pristine p(2×2)-reconstructed Si(100) with buckled dimers, N atom (bonded to H and 2 C, and to Si of the surface) of intact adsorbed HNEt2, coverage 0.85 per nm² by r2SCAN+rVV10 => d(N–H) 1.03 Å, shortest N–C bond 1.50 Å, longest N–C bond length 1.51 Å, bond length between adsorbate N and surface Si 1.93 Å, z − z(top heavy atom of the adsorbate-free surface) 1.4 Å